Simulation summary

| crystal | space group | case | theory | remark | result |
|---|---|---|---|---|---|
| orthorhombic CdPb₄S₅(100) slab | Immm | 8.2 Å thick film | DFT (LDA) | - | CBM depth below vacuum 3.66 eV |
| hexagonal CuInSc | P6₃/mmc | V_In⁰, 36-atom host supercell | DFT (r2SCAN) | - | mean radial displacement of the defect's first coordination shell (positive outward) -0.022 Å; largest displacement of a host atom 0.285 Å |
| trigonal Cl₆Mn₂Pb(11-20) slab | P-31m | 9.7 Å thick film | r2SCAN+rVV10 | - | maximum local spin moment 4.574 Bohr magnetons |
| monoclinic AgGaV₂ | P2₁/m | - | DFT (LDA) | doubtful: it includes the strain energy of another functional's geometry | heat of formation -0.02 eV/atom |
| monoclinic CoInS₃Ti | P2₁/m | Cd_Ti, 1-in-6 replacement | DFT-PBEsol | - | density of states within about 0.4 eV of the Fermi energy 0.550 states/eV per atom; spin polarization ratio near the Fermi energy -8.58 %; net μ_spin per cell 3.385 Bohr magnetons; maximum local spin moment 0.651 Bohr magnetons |
| tetragonal InMg₂NaSe₄(100) slab | I-42m | 12.5 Å thick film | HISS | - | CBM depth below vacuum 4.01 eV |
| monoclinic HfS₈SnV₂ | Pm | 2D slab, 1 layer thick | HISS | - | VBM depth below vacuum 6.94 eV |
| trigonal Br₆CdMn₂ | P-31m | - | DFT (LDA) | doubtful: it includes the strain energy of another functional's geometry | heat of formation -0.89 eV/atom |